First-principles data

- La₃Zn₂Si (Cmmm): DFT-PBEsol heat of formation -0.4 eV/atom